| crystal | system | method | remark | ground-state Bader charge of Hf [e] | Bader charge on Hf in the core-hole state, including the charge of the hole [e] |
|---|---|---|---|---|---|
| clean (001)-oriented monoclinic HfO<sub>2</sub> surface | surface Hf atom (bonded to 6 O, and to Cl of the adsorbate; 1.1 Å below the adsorbate-free surface's top heavy atom) beside reacted TiCl4 (split into Cl3Ti (on Hf and O) and Cl (on Hf)), surface coverage 0.95 nm⁻² | r2SCAN on r2SCAN+rVV10 geometries | the surface is metastable, as it has a lower form; other products may be lower | 2.62 | 2.75 |